| Compound | Symmetry | Case | Functional | Remark | Result |
|---|---|---|---|---|---|
| zinc-blende Ge₀.₅Si₀.₅ | - | hydrogen on the germanium site | r2SCAN with HSE06 band edges | a charge may not be stable | most positive thermodynamically stable charge state 1 e; minimum stable charge q_min -2 e |
| sinoite (N₂OSi₂) | - | gold on the silicon site | DD-RSH-CAM | the carriers may be the host's own; a charge may not be stable; a further charge may be stable | most positive thermodynamically stable charge state 3 e |
| monoclinic Al₃N₄Y | Cm | germanium on the yttrium site, an ordered alloy | DD-RSH-CAM | this method missed its lab check | most positive thermodynamically stable charge state 1 e; minimum stable charge q_min 0.00 e |
| alpha-Al₂O₃ | R-3c | arsenic on the aluminum site | HSE06 | a further charge may be stable | most positive thermodynamically stable charge state 2 e; minimum stable charge q_min -4 e |
| diamond-cubic Ge | Fd-3m | interstitial arsenic | DD-RSH-CAM | a lower state may be missing; a further charge may be stable; this method missed its lab check | most positive thermodynamically stable charge state 1 e; minimum stable charge q_min -1 e |
| cubic ordered In₀.₇₅Al₀.₂₅As | P-43m | hafnium on the indium site, an ordered alloy | HSE06 | this method missed its lab check | most positive thermodynamically stable charge state 1 e; minimum stable charge q_min 0.00 e |
| rhombohedral MoS₂ | - | carbon on the molybdenum site | HSE06 | - | most positive thermodynamically stable charge state 0.00 e; minimum stable charge q_min -2 e |
| polar orthorhombic O₂Zr | - | gadolinium on the zirconium site | DD-RSH-CAM | this method missed its lab check | most positive thermodynamically stable charge state 1 e; minimum stable charge q_min -1 e |
| 3C-CSi | - | nickel on the silicon site | DD-RSH-CAM | this method missed its lab check | most positive thermodynamically stable charge state 1 e; minimum stable charge q_min -2 e |
| monoclinic HfO₂ | - | sulfur on the oxygen site, on the 4e site with 3 Hf + 1 O neighbours at a mean 2.19 Å | HSE06 | a further charge may be stable | most positive thermodynamically stable charge state 6 e |
| alpha-N₄Si₃ | - | interstitial chromium | DD-RSH-CAM | a lower state may be missing; a further charge may be stable; this method missed its lab check | most positive thermodynamically stable charge state 2 e; minimum stable charge q_min -3 e |
| hawleyite (CdS) | - | interstitial molybdenum | HSE06 | a lower state may be missing; a charge may not be stable; a further charge may be stable; this method missed its lab check | most positive thermodynamically stable charge state 4 e |
| rutile O₂Sn | - | nickel on the tin site | DD-RSH-CAM | this method missed its lab check | most positive thermodynamically stable charge state 2 e; minimum stable charge q_min -2 e |
| BN | F-43m | interstitial C | HSE06 | a lower state may be missing; this method missed its lab check | most positive thermodynamically stable charge state 2 e; minimum stable charge q_min -2 e |